According to r2SCAN+rVV10, orthorhombic Cs2Cd3Se4 (Ibam) has a net magnetic moment of 0.00 μB per atom.
According to r²SCAN, hexagonal ScCu4Be (P63mc) has a net magnetic moment of 0.00 μB per atom.
According to r²SCAN, triclinic CsMnS2 (P-1) has a net magnetic moment of 0.00 μB per atom.
According to r²SCAN, YUSe5 (P42mc) has a net magnetic moment of 0.26 μB per atom.
According to r2SCAN+rVV10, rhombohedral LiSr2Mg2N3 (R-3m) has a net magnetic moment of 0.00 μB per atom.
According to r²SCAN, clinopyroxene MgGeO3 has a net magnetic moment of 0.00 μB per atom.
At the r2SCAN+rVV10 level, Na4Fe2OsAs4 (I-42m) shows a net magnetic moment of 0.00 μB per atom.
At the r²SCAN level, tetragonal ordered MnGa0.5Al0.5 (P4/mmm) shows a net magnetic moment of 0.00 μB per atom.
According to PBE, Sr3CrO5 (I4/mcm) has a net magnetic moment of 0.00 μB per atom.
According to r²SCAN, hexagonal LiY2B6 (P6/mmm) has a net magnetic moment of 0.00 μB per atom.
At the r2SCAN0 level, huntite-type ErAl3(BO3)4 (remark: 4f moments left out) shows a net magnetic moment of 0.00 μB per atom.
According to r2SCAN+U, trigonal BaCe2ThO6 (P-3m1) (remark: the magnetic order is undecided) has a net magnetic moment of 0.20 μB per atom.
At the r²SCAN level, MgCuGa (Imma) shows a net magnetic moment of 0.00 μB per atom.
According to PBEsol, tetragonal Pr2InSb4 (P-4m2) (remark: 4f moments left out) has a net magnetic moment of 0.00 μB per atom.
At the r2SCAN+U level, Ba5Ni5O14 (P-3m1) (remark: the magnetic order is undecided) shows a net magnetic moment of 0.00 μB per atom.
According to r²SCAN, hexagonal NiPdAs (P-62m) has a net magnetic moment of 0.00 μB per atom.
According to r²SCAN, tetragonal Y4CF6 (P42/nmc) has a net magnetic moment of 0.00 μB per atom.
According to r2SCAN+rVV10, orthorhombic RbPbF3 (Pna21) has a net magnetic moment of 0.00 μB per atom.
At the r²SCAN level, hexagonal NaBe2BO3F2 (P63) shows a net magnetic moment of 0.00 μB per atom.
At the r²SCAN level, tetragonal Ru2TlGe2 (I4/mmm) shows a net magnetic moment of 0.00 μB per atom.
At the r²SCAN level, rhombohedral CuSn2As2 (R-3m) shows a net magnetic moment of 0.00 μB per atom.
According to r²SCAN, monoclinic CaTiGeO5 (C2/c) has a net magnetic moment of 0.00 μB per atom.
According to r²SCAN, cubic ordered PdIn0.5Ga0.5 (Fm-3m) has a net magnetic moment of 0.00 μB per atom.
According to HSE06, orthorhombic CaMg2CdS4 (Pmn21) has a net magnetic moment of 0.00 μB per atom.
At the r²SCAN level, rhombohedral Ce3Ni7Al13Ge6 (R3m) (remark: the magnetic order is undecided) shows a net magnetic moment of 0.04 μB per atom.
At the r²SCAN level, tetragonal TbAu2Pb5 (P4/nmm) (remark: 4f moments left out) shows a net magnetic moment of 0.00 μB per atom.
At the r2SCAN+rVV10 level, monoclinic AcSn2IBr6 (P21/m) shows a net magnetic moment of 0.00 μB per atom.
According to r2SCAN+D4, trigonal Y2H5Cl (P3m1) has a net magnetic moment of 0.00 μB per atom.
At the r²SCAN level, orthorhombic SrMgSiO4 (Pnma) shows a net magnetic moment of 0.00 μB per atom.
At the r2SCAN+rVV10 level, tetragonal Cs4Au2O (I4/mmm) shows a net magnetic moment of 0.00 μB per atom.
According to r2SCAN+rVV10, rhombohedral KLa(CO3)2 (R-3) has a net magnetic moment of 0.00 μB per atom.
According to r²SCAN, Sr2CaWO6 (I4/m) has a net magnetic moment of 0.00 μB per atom.